Formula, Space group, Method, Remark, Result
Ta₂Nb, "Cmme, #67", GGA-PBE, -, crystallographic density D_x 13.80 g/cm^3; energy above the lowest-energy combination of other phases -1 meV atom⁻¹; cohesive energy per atom 7.75 eV/atom; total DOS at the Fermi energy 1.39 per eV per atom
cesium tetrafluoroarsenate(III) (CsAsF₄), "P2₁, #4", r²SCAN, without LO-TO splitting, ω_max(Γ) 650 cm^-1